InB4NP4 (R3m), on the lattice of GaB4NP4
functional: PBEsol
N(E) within ~0.2 eV of E_F: 0.250 states/eV per atom